Computed values

formula; symmetry; case; functional; remark; result
magnesium tin selenide Mg2SnSe4; Fd-3m; +1.6% (001) biaxial strain; r2SCAN; -; cell volume per atom 25 Å³/atom
In2AlGa2P4As; Cm; -; r2SCAN; -; directionally averaged hole effective mass (harmonic mean) 0.345 mₑ
CaH2S2; P-3m1; -; vdW-DF; -; "c33 22.15 GPa; c44 10.15 GPa; VRH Poisson's ratio 0.285"
barium titanium aluminum oxide BaTi2AlO6; Cm; -; MS-PBEl; -; magnetic moment per atom 0.1 μB per atom
Cu3SO4F; P-43m; -; MGGAC; -; electronic density of states near the Fermi level (within about 0.2 eV) 0.541 states/eV per atom
ScGeTe4; Cmc2_1; P = 1.5 GPa; rev-vdW-DF2; -; cell volume per atom 28 Å³/atom
Ta3Ag2 intermetallic; I4/mmm; -; PBEsol; -; E_form 0.1 eV per atom
1T-HfS2; -; ε_[0001] = -2%, uniaxial; HSE06+D3; -; ⟨ε⊥⟩ 0.062 %
PdAl2 intermetallic; Fm-3m; -; HISS+SOC; -; calculated band gap 0.0 eV
vanadium carbide V5C6; Cmmm; constrained to the V5B6 lattice; r2SCAN; -; "mean nearest-neighbour distance 1.877 Å; d_avg (C site to first-shell neighbours) 1.980 Å"
ScZrBi intermetallic; P4/nmm; -; optB86b-vdW+U+SOC; -; electronic density of states near the Fermi level (within about 0.2 eV) 0.919 states/eV per atom
Cr4CP3; C2; -; optB88-vdW; -; electronic density of states near the Fermi level (within about 0.4 eV) 0.701 states/eV per atom
C18H12N4; P-1; -; RS-DDH; -; calculated band gap 3.0 eV
As4Se2S3; C2/c; -2.4% uniaxial strain along [100]; MGGAC; -; median optical transition energy E_med 4.854 eV
coesite (SiO2); C2/c; -0.8% biaxial strain in the (010) plane; PBEsol; doubtful; directionally averaged hole effective mass (harmonic mean) 3.483 mₑ
PbPdBN; P4/nmm; -; PBEsol; -; cell volume per atom 15 Å³/atom
SrMnBi2 intermetallic; I-4m2; P = 6 GPa; PBEsol+DMFT; -; "largest paramagnetic-state d-shell local moment at long times 4.559 μ_B; maximum instantaneous local moment of a d shell 4.612 μ_B"
indium aluminum sulfide InAlS3; Pm-3m; -; r2SCAN; -; "unit-cell edge length a 4.650 Å; mass density 3.931 g cm⁻³; mean nearest-neighbour distance 2.517 Å"
lead hafnium selenide PbHfSe3; Amm2; -; HSE06; -; "strong-absorption edge at α = 10 × 10⁴ cm⁻¹ 2.170 eV; R at 589 nm 37.00 %; real part of the complex refractive index at 589 nm 4.080; 589 nm extinction coefficient 0.313; real part of the complex refractive index at 193 nm 1.411; 193 nm extinction coefficient 1.899"
C7H6N4S; P-1; P = 1.5 GPa; rVV10; -; lowest optical phonon frequency at Γ (imaginary shown as negative) 63.55 1/cm
HfZrMoTiO8; P222; -0.8% uniaxial strain along [010]; r2SCAN; -; cell volume per atom 11 Å³/atom
COS; R3m; +1% biaxial strain in the (10-10) plane; HSE06+D3; doubtful; directionally averaged hole effective mass (harmonic mean) 4.103 mₑ
lead tin titanium oxide Pb2SnTiO6; Fm-3m; -; PBEsol; -; cell volume per atom 13 Å³/atom
Hg3Be5S7Se; P3m1; +1.6% (10-10) biaxial strain; CAM-B3LYP; -; calculated minimum direct band gap 3.890 eV